Simulation summary

Formula, System, Method, Remark, Total electron-impact ionization cross section at 50 eV [Å²], Total electron-impact ionization cross section at 70 eV [Å²], Total electron-impact ionization cross section at 100 eV [Å²], Total electron-impact ionization cross section at 200 eV [Å²], Total electron-impact ionization cross section at 500 eV [Å²], Total electron-impact ionization cross section at 1000 eV [Å²]
gaseous Rh(CO)(N2), name: carbonyl(dinitrogen)rhodium, binary-encounter-Bethe (BEB) theory on Hartree-Fock orbitals with an ωB97M-V threshold, not checked against measurements; Hartree-Fock's electronic state may differ from DFT's, 9.80, 10.7, 10.8, 9.16, 5.69, 3.53
gaseous W(CO)5(NCMe), name: (acetonitrile)pentacarbonyltungsten, binary-encounter-Bethe (BEB) theory on Hartree-Fock orbitals with an ωB97M-V threshold, not checked against measurements; its ionization threshold is unsure; Hartree-Fock's electronic state may differ from DFT's, 22.6, 24.7, 24.7, 20.6, 12.6, 7.76
gaseous SiMe, name: methylsilicon, binary-encounter-Bethe (BEB) theory on Hartree-Fock orbitals with an ωB97M-V threshold, not checked against measurements, 7.39, 7.29, 6.69, 4.91, 2.71, 1.60
gaseous TaCl2(OEt), name: dichloro(ethoxo)tantalum, binary-encounter-Bethe (BEB) theory on Hartree-Fock orbitals with an ωB97M-V threshold, not checked against measurements; Hartree-Fock's electronic state may differ from DFT's; spin-contaminated, 16.6, 17.5, 17.0, 13.5, 7.91, 4.79
gaseous W(N2), name: (dinitrogen)tungsten, binary-encounter-Bethe (BEB) theory on Hartree-Fock orbitals with an ωB97M-V threshold, not checked against measurements; its ionization threshold is unsure; Hartree-Fock's electronic state may differ from DFT's; a ground state's spin is unsure, 8.44, 8.59, 8.20, 6.45, 3.81, 2.32
gaseous Si(SiH3), name: (silyl)silicon, binary-encounter-Bethe (BEB) theory on Hartree-Fock orbitals with an ωB97M-V threshold, not checked against measurements, 8.96, 8.67, 7.82, 5.56, 3.00, 1.76
gaseous Bi(SiH3)2, name: bis(silyl)bismuth, binary-encounter-Bethe (BEB) theory on Hartree-Fock orbitals with an ωB97M-V threshold, not checked against measurements, 14.4, 14.0, 12.7, 9.12, 4.95, 2.90
gaseous TaMe4, name: tetramethyltantalum, binary-encounter-Bethe (BEB) theory on Hartree-Fock orbitals with an ωB97M-V threshold, not checked against measurements; Hartree-Fock's electronic state may differ from DFT's; a structure keeps a stray imaginary mode, 16.9, 17.7, 17.0, 13.2, 7.66, 4.62
gaseous ZrCp2Cl, name: chlorobis(cyclopentadienyl)zirconium, binary-encounter-Bethe (BEB) theory on Hartree-Fock orbitals with an ωB97M-V threshold, not checked against measurements; Hartree-Fock's electronic state may differ from DFT's, 27.7, 29.0, 28.1, 22.1, 12.9, 7.78
gaseous Ti(OH), name: hydroxotitanium, binary-encounter-Bethe (BEB) theory on Hartree-Fock orbitals with an ωB97M-V threshold, not checked against measurements; Hartree-Fock's electronic state may differ from DFT's; a ground state's spin is unsure, 6.14, 6.28, 6.07, 4.91, 2.98, 1.84
gaseous Ag(MeCp), name: (methylcyclopentadienyl)silver, binary-encounter-Bethe (BEB) theory on Hartree-Fock orbitals with an ωB97M-V threshold, not checked against measurements; Hartree-Fock's electronic state may differ from DFT's, 19.0, 19.9, 19.3, 15.5, 9.21, 5.62
gaseous AlH(NEtMe2), name: (ethyldimethylamine)hydridoaluminium, binary-encounter-Bethe (BEB) theory on Hartree-Fock orbitals with an ωB97M-V threshold, not checked against measurements, 16.8, 17.2, 16.3, 12.5, 7.20, 4.32